CsTl2Br4 (Cmcm) by r²SCAN+rVV10 → Tl 6s PDOS at EF (states/eV/Tl atom) 0.65, Tl 6p PDOS at EF (states/eV/Tl atom) 0.040, Br 4p PDOS at EF (states/eV/Br atom) 0.53
HfOsGe (P-62m) by r2SCAN → Hf 5d PDOS at EF (states/eV/Hf atom) 0.42, Os 5d PDOS at EF (states/eV/Os atom) 0.49, Ge 4s PDOS at EF (states/eV/Ge atom) 0.016, Ge 4p PDOS at EF (states/eV/Ge atom) 0.16
CrMnFe6 (R-3m) by r2SCAN → Cr 3d PDOS at EF (states/eV/Cr atom) 0.70, Mn 3d PDOS at EF (states/eV/Mn atom) 0.91, Fe 3d PDOS at EF (states/eV/Fe atom) 0.64
Zr2Pd3Au (P4mm) by r2SCAN → Zr 4d PDOS at EF (states/eV/Zr atom) 0.44, Pd 4d PDOS at EF (states/eV/Pd atom) 0.076, Au 5d PDOS at EF (states/eV/Au atom) 0.031